First-principles data

We ran r²SCAN on an interstitial carbon atom in zinc-blende aluminum monophosphide and found that its shortest C–P bond length, q = +2 is 1.63 Å, its shortest C–P bond length, q = +1 is 1.66 Å, its shortest C–P bond length, q = 0 is 1.71 Å, its shortest C–P bond length, q = -1 is 1.77 Å and its shortest C–P bond length, q = -2 is 1.86 Å.
We ran r2SCAN+rVV10 on an interstitial carbon atom in cubic indium monophosphide [#216] (remark: this charge state isn't settled) and found that its shortest C–P bond length, q = +2 is 1.60 Å, its shortest C–P bond length, q = +1 is 1.65 Å and its shortest C–P bond length, q = 0 is 1.70 Å.